Computed values

r2SCAN ΔSCF on r2SCAN+rVV10 geometries predicts that a C atom (in a molecule with no bond to the surface; bonded to 3 H and Si; one of 2 alike) of intact adsorbed SiMe2(NMe2)2 on α-cristobalite SiO2(101) with 4.9 single silanols per nm² (coverage 0.61 per nm²) (remark: not checked against measurements) has a C 1s core-level binding energy minus that of C bonded to 3 H and one Si in SiMe2(NMe2)2(g) of 0.46 eV, an initial-state contribution to ΔEB(C 1s), referenced to the C site with one Si and 3 H neighbors in Si(CH3)2[N(CH3)2]2(g) of 0.93 eV and a screening contribution to ΔBE(C 1s) relative to C bonded to 3 H and Si in gaseous (CH3)2Si[N(CH3)2]2 of -0.47 eV.